Computed values

DD-PBE0 on r2SCAN geometries gives Li_i in amorphous Ga2O3 (charge +1, Fermi level at mid-gap, mean over cells' lowest sites) (remark: not checked against measurements; a learned potential made the glass) an insertion energy relative to an isolated Li atom of -5.33 eV.

optB86b-vdW on r2SCAN geometries predicts that W on the vanadium site in V2N (P-31m) (rich limits set by the pure elements or spontaneous vacancies, ignoring other compounds) (remark: not checked against measurements) has a solution energy of W under V-rich conditions, relative to bulk W of 1.27 eV and a solution energy of W under N-rich conditions, relative to bulk W of -0.37 eV.

PBEsol on r2SCAN geometries gives Rh_i in amorphous W2N (relaxed from the largest voids, mean over sites) (remark: not checked against measurements; a learned potential made the glass; the glass settled further at some sites) a solution energy with bulk rhodium as the reference state of -0.28 eV.

PBE0-D3(BJ) on r2SCAN+rVV10 geometries gives one H2O molecule in amorphous Si4O5N2 (at one cell's lowest site, centred 2.26 Å from the nearest atom of the undisturbed glass, closest contact H to O 2.05 Å) (remark: not checked against measurements; a learned potential made the glass; for the intact gas, which may also react with the glass) a solution energy (relative to the free gas, negative if bound) of -0.67 eV.

PBE0-D3(BJ) on r2SCAN+rVV10 geometries gives one triplet O2 molecule in SiO2 glass (at one cell's lowest site, centred 3.03 Å from the nearest atom of the undisturbed glass, closest contact O to O 3.00 Å) (remark: not checked against measurements; a learned potential made the glass; the search can miss sites where the gas takes an electron or reacts) a solution energy (relative to the free gas, negative if bound) of -0.18 eV.

r2SCAN+rVV10 gives one CO2 molecule in Si30C10O55H30 supercell representing OSG (SiCOH) with 1 terminal methyl per 3 Si (at one cell's lowest site, centred 2.47 Å from the nearest atom of the undisturbed glass, closest contact C to H 2.62 Å) (remark: not checked against measurements; the glass is a bond-switching model) a solution energy (relative to the free gas, negative if bound) of -0.41 eV and a vibrational zero-point contribution to the solution energy E_sol of 0.02 eV.

r²SCAN predicts that a single Cu impurity atom in a borosilicate glass of composition four B to 15 Si (charge +1, Fermi level at mid-gap, mean over cells' lowest sites) (remark: not checked against measurements; the glass is a bond-switching model) has a solution energy with bulk copper as the reference state of 2.09 eV and an insertion energy relative to an isolated Cu atom of -1.81 eV.

HSE06 on r2SCAN geometries gives Mg_i in amorphous Al2SiO5 (charge 0, mean over cells' lowest sites) (remark: not checked against measurements; a learned potential made the glass) an insertion energy relative to an isolated Mg atom of -1.48 eV.